First-principles data

## gas-phase reaction SiH3(NiPr2) + NH3 → SiH2(NH2)(NiPr2) + H2
transition-state theory on ωB97M(2)//PBE0-D3(BJ) results
remark: not checked against measurements; the barrier from the reactants' complex may be much higher
log10 of the rate per molecule in s⁻¹ under 100 Pa of the co-reactant (200 °C): -16.1
log10 of the rate per molecule in s⁻¹ under 100 Pa of the co-reactant (300 °C): -12.9
log10 of the rate per molecule in s⁻¹ under 100 Pa of the co-reactant (400 °C): -10.7